Calculated properties

amorphous InGaZnO₄ with a low mass density of 4.75 g cm⁻³, O atom (bonded to 1 Ga and 3 Zn; to 1 In and 2 Zn without the defect; 3.80 Å from the defect) at interstitial H (charge -1; as a hydroxyl; nearest metals Zn at 2.4 Å, In at 2.7 Å, Ga at 3.0 Å, Zn at 3.4 Å and Zn at 4.0 Å) by r2SCAN meta-GGA (remark: not checked against measurements; a learned potential made the glass; metals trap two of the electrons, and in HSE06 such forms are almost never as stable as charge +1; includes a lasting rearrangement of the glass; without the cell's charged background, about 0.2 eV higher per unit of positive charge; with the core hole its sign may differ) => initial-state contribution to the O 1s binding energy shift from the average over O atoms in the defect-free film 0.05 eV, O 1s binding energy shift without final-state effects, relative to the same atom in the absence of the defect 0.99 eV